Simulation summary

MS-B86bl gives TaMoCu3Ni3 (space group P-6m2) (1 + 1 superlattice) (remark: doubtful: it includes the strain energy of another functional's geometry) an E<sub>f</sub> of 0.09 eV per atom.
PET-OMat-S (machine-learned potential) gives the W-Rh-Cu compound WRh<sub>2</sub>Cu (space group I4/mmm) an elastic stiffness c44 of 136.3 GPa, a VRH Poisson's ratio of 0.312, a longitudinal sound velocity v<sub>l</sub> (polycrystalline) of 5.390 km s⁻¹, a polycrystalline transverse sound velocity of 2.819 km s⁻¹ and a Debye temperature from elastic constants of 390.2 K.